First-principles data

Formula; System; Method; Remark; Stiffness coefficient C11 [GPa]; Stiffness coefficient C22 [GPa]; Stiffness coefficient C33 [GPa]; Stiffness coefficient C23 [GPa]; Stiffness coefficient C13 [GPa]; Stiffness coefficient C12 [GPa]
polar orthorhombic (Pca21) Hf0.5Zr0.5O2 with La on 12.5% of the cation sites and Mo on 6.25% of the cation sites; zero stress, single Hf13Zr13La4Mo2O64 SQS, single domain, axis 1 ∥ long axis, axis 3 ∥ P (fluorite reference); r2SCAN+rVV10; not checked against measurements; 264; 333; 332; 126; 91; 114